With PET-MAD (a learned potential), we obtain for O/Mo(1 ML)/W(110) (ε = -4.5%) an O adsorption energy at 1/4 ML coverage of -4.82 eV, an E_ads(O) from 1/4 to 1/2 ML of -4.58 eV, an incremental adsorption energy of O from 1/2 to 1 ML coverage of -3.96 eV and a perpendicular stretch frequency ν⊥ of O adatoms at 1/4 ML of 513 cm^-1.
Calculations on O/Ni(1 ML)/Cu(111) (ε = -2%) with BEEF-vdW (Quantum ESPRESSO) yield an O adsorption energy at 1/4 ML coverage of -2.42 eV, an E_ads(O) from 1/4 to 1/2 ML of -1.43 eV, an incremental adsorption energy of O from 1/2 to 1 ML coverage of 0.181 eV, a work function change at 1/4 ML of 0.57 eV and a perpendicular stretch frequency ν⊥ of O adatoms at 1/4 ML of 489 cm^-1.
Calculations on atomic oxygen on the Os(0001) surface with the mean of r2SCAN and BEEF-vdW yield an O adsorption energy at 1/4 ML coverage of -2.55 eV, an E_ads(O) from 1/4 to 1/2 ML of -2.06 eV, an incremental adsorption energy of O from 1/2 to 1 ML coverage of -1.43 eV, a work function change at 1/4 ML of 0.012 eV, a perpendicular stretch frequency ν⊥ of O adatoms at 1/4 ML of 507 cm^-1 and an energy change on swapping the surface and subsurface layers under oxygen of 0.00 eV/atom.
Calculations on atomic oxygen on the Sc(0001) surface with the mean of r2SCAN and BEEF-vdW yield an O adsorption energy at 1/4 ML coverage of -6.50 eV, an E_ads(O) from 1/4 to 1/2 ML of -6.46 eV, an incremental adsorption energy of O from 1/2 to 1 ML coverage of -6.43 eV, a work function change at 1/4 ML of 0.053 eV, a perpendicular stretch frequency ν⊥ of O adatoms at 1/4 ML of 283 cm^-1 and an energy change on swapping the surface and subsurface layers under oxygen of 0.00 eV/atom.